First-principles data

interstitial O near the Al$_2$O$_3$–In$_{0.5}$Ga$_{0.5}$As(001) interface (As-terminated In$_{0.5}$Ga$_{0.5}$As) (0.2 Å into the In0.5Ga0.5As from interface 1, the upper As-terminated (001) face of In0.5Ga0.5As against Al2O3, bonded to 1 Al + 1 As at charge +2, bonded to 1 Al + 1 As at charge 0) was studied in TASK (remark: one site in one model; one charge is only metastable; includes a wider rearrangement of the stack; the same calculation in HSE06 missed its lab check), where its ε(+2/+1) − E$_{VBM}$, In$_{0.5}$Ga$_{0.5}$As equals -0.13 eV, its ε(+2/0) − E$_{VBM}$, In$_{0.5}$Ga$_{0.5}$As equals -0.16 eV and its ε(+1/0) − E$_{VBM}$, In$_{0.5}$Ga$_{0.5}$As equals -0.19 eV.